DFT results

GaInN₂ [C222] by DFT (r2SCAN) → magnetic moment 0.00 μB/atom
Sr₃ONF [Imm2] by hybrid DFT (HSE06) → magnetic moment 0.00 μB/atom
PdRhBa₂ [P3̄m1] by DFT (r2SCAN) → magnetic moment 0.00 μB/atom
AlTi15O32 [Cmmm] by r2SCAN+U → magnetic moment 0.00 μB/atom